Calculated properties

β-Ga2O3 (space group C2/m, monoclinic), rhenium substitutional on gallium, charge +2, spin 1, on the Ga site with 6 O at a mean 2.00 Å, about C1 symmetry, nucleus: O with 2 Ga at 1.87 to 2.01 Å and 1 Re at 1.98 Å, 1.98 Å from the atom with the most spin by r2SCAN on HSE06 geometries (remark: in a test radical the isotropic part was over 25% off the all-electron value) → a_iso(¹⁷O) -11.2 MHz, anisotropic ¹⁷O hyperfine coupling constant b (A∥ = a + 2b) -6.14 MHz
Zr (space group P63/mmc, hexagonal), substitutional niobium by PBEsol on r2SCAN geometries (remark: not checked against measurements) → heat of solution of Nb from bulk niobium 0.65 eV
N(CH3)3 overlayer on the Al/Cu-terminated η2-CuAl(001) surface, indexed with b < c < a, 1.23 nm² cell by r2SCAN+rVV10//rev-vdW-DF2 (remark: not checked against measurements) → integral adsorption energy per adsorbate at 0.8 nm⁻² (negative if bound) -1.38 eV, integral adsorption energy per adsorbate at 1.6 nm⁻² (negative if bound) -1.32 eV, integral adsorption energy per adsorbate at 2.4 nm⁻² (negative if bound) -1.22 eV
Al(CH3)3 on the Al-terminated (110) surface of Al3Ta precovered with 5.7 I/nm², 1.4 nm² cell by rev-vdW-DF2 (remark: this method missed its lab check on clean surfaces; the layer rearranges into a higher form than its reference, and a lower one may exist; it may split as it lands; an adsorbed state may be short-lived; it binds differently on the clean surface) → ΔE_ads relative to the clean surface (positive = weaker adsorption) 0.50 eV
Fe at the bcc Mo Σ5 (210)[001] symmetric tilt GB, substituting for Mo 0.6 Å from the boundary plane, one solute atom per 0.89 nm² by r²SCAN (remark: this method missed its lab check) → energy of the segregated solute minus that of the solute on a substitutional site in bulk Mo -0.59 eV
β-ZrF4(100) slab with one ZrF4 unit added, reaction Zr* + 4 F* + 3 SiI4(g) → ZrFI3(g) + 3 SiFI3(g) at the added Zr atom (originally bonded to 6 F), 1.54 nm² cell by r2SCAN+rVV10 (remark: this method missed its lab check on which materials etch) → overall reaction energy per atom removed 1.20 eV
elementary step H2O* → OH* + H* on the O-precovered (7.6 per nm²) Si-terminated PtSi(011) surface, axes b < a < c, 1.58 nm² cell by harmonic transition-state theory on RPBE//rev-vdW-DF2 (remark: the surface itself rearranges; the layer rearranges into a lower form than its reference; the layer has a lower arrangement that the search missed; counts from the reactant's rearranged layer; may include a further rebuilding of the surface; may be too fast, as any rise to the separated fragments isn't counted) → log10 of the forward rate coefficient in s⁻¹ at 200 °C 7.5, log10 of the forward rate coefficient in s⁻¹ at 300 °C 8.5, log10 of the forward rate coefficient in s⁻¹ at 400 °C 9.2
fluorinated wurtzite ZnO (10-10) surface with an F coverage of 11.9 nm⁻², ligand transfer F* + MoO2Cl2 → Cl* + MoO2FCl, which hands Cl to a top Zn atom (originally bonded to 4 F and 1 O), 1.34 nm² cell by rev-vdW-DF2//r2SCAN+rVV10 (remark: not checked against measurements; includes a rearrangement after desorption; other bonds change too; the surface is metastable, as it has a lower form) → desorption energy of the product molecule -0.26 eV
reaction HI* → H* + I* on Rh(111) precovered with 1.9 (EtCp) per nm², 1.57 nm² cell by RPBE//rev-vdW-DF2 (remark: any barrier to entering the layer is left out; the saddle is mainly another motion than the bond's breaking) → saddle-point energy with respect to the gaseous reactant 0.29 eV
initially bare amorphous HfO2, then modified (O replaced by 2 Br: 0.8 per nm²), recoil ejection of HfBr from the surface, kick along the outward normal to the group HfBr as a whole with ligands that it shared with its neighbours, which has 5 Hf-O and 1 Br-Hf bonds to the surface and whose Hf lies 1.65 Å below the highest atom, 1.19 nm² cell at 0 K, one trajectory after a recoil of 20.77 eV, the departing fragment being the kicked atoms with any ligands that hung on them, less any that have broken away by r2SCAN molecular dynamics (remark: a learned potential made the glass) → normal kinetic energy of the departing fragment at 119.21 fs 5.34 eV, normal kinetic energy of the departing fragment at 145.34 fs 4.58 eV, normal kinetic energy of the departing fragment at 172.34 fs 3.77 eV, normal kinetic energy of the departing fragment at 205.34 fs 2.12 eV, normal kinetic energy of the departing fragment at 249.28 fs 1.80 eV, normal kinetic energy of the departing fragment at 291.28 fs 1.68 eV
one O2 molecule on monolayer h-BN (free-standing) with a triangular 9-atom pore formed by removing six B and three N, one H per rim atom on all 9 rim atoms, in its physisorption well by r2SCAN+rVV10 → centre-of-mass distance to the sheet's mid-plane 1.64 Å, lateral COM distance from the defect centre 1.20 Å, θ_tilt of the molecular axis from the sheet normal 87 degrees, net Bader charge on the molecule -0.02 e, shortest O(molecule)–H(sheet) distance 2.58 Å, shortest O(molecule)–N(sheet) distance 3.29 Å
gadolinium replacing hafnium paired with a vacancy of oxygen at the 180-degree domain wall on (100) in polar orthorhombic (Pca21) HfO2, with the tetragonal pattern reversed and the polar layers in register, charge +1, defect at (0, 0, 0) and (0.25, -0.25, 0.25) of the non-polar parent's cell, 3-fold O site, one defect per 51 Å² of wall by r2SCAN+rVV10 (remark: not checked against measurements; the wall slides freely from some places; uncorrected for its images' field, which can attract the wall) → defect-to-DW binding energy (positive means attraction) 1.382 eV
rutile GeO2 (space group P42/mnm), Cd on Ge's site, charge 0, spin 1, about D2h symmetry, nucleus: O with 3 Ge at 1.87 to 1.91 Å, 4.44 Å from the atom with the most spin, mean of 8 alike by DD-PBE0 on HSE06 geometries → a_iso(¹⁷O) -1.06 MHz, anisotropic ¹⁷O hyperfine coupling constant b (A∥ = a + 2b) -1.78 MHz, ¹⁷O quadrupolar coupling constant C_Q 7.87 MHz, Voronoi spin population of the atom 0.018 electrons
zircon-type HfSiO4, fluorine substitutional on oxygen adjacent to an yttrium substitutional on hafnium, charge -1, spin 1/2, about Cs symmetry, nucleus: Y with 7 O at 2.20 to 2.37 Å and 1 F at 2.34 Å, part of the defect, 4.19 Å from the atom with the most spin by PBEsol on HSE06 geometries (remark: this charge is never the stable one) → Voronoi spin population of the atom 0.000 electrons
HfC (space group Fm-3m), Ru migration by the vacancy mechanism, on C's site, paired with a vacancy of C, rich limits set by the pure elements or spontaneous vacancies, ignoring other compounds by optB86b-vdW on r2SCAN geometries (remark: the same calculation in r2SCAN missed its lab check; diffusion in real samples may be far faster) → diffusion activation energy at the equilibrium vacancy concentration under Hf-rich conditions 2.17 eV, diffusion activation energy at the equilibrium vacancy concentration under C-rich conditions 3.58 eV
bilayer of GaSe-type GaInSe2 (Se-Ga-In-Se from the bottom) on GaSe-type GaInSe2 (Se-In-Ga-Se from the bottom) in AbbA BaaB stacking, sites lettered from the bottom, anions in capitals by HSE06 on r2SCAN+rVV10 geometries (remark: not checked against measurements) → VBM relative to the vacuum level above (at 0.14 of the way from Γ to K) -6.230 eV, layer-projected weight of the valence band maximum (VBM) on layer 1 from the bottom 50 %, layer-projected weight of the valence band maximum (VBM) on layer 2 from the bottom 50 %, E_CBM(Γ) − E_vac (top side) -4.304 eV, wavefunction weight on layer 1 from the bottom at the conduction band edge E_c 50 %, wavefunction weight on layer 2 from the bottom at the conduction band edge E_c 50 %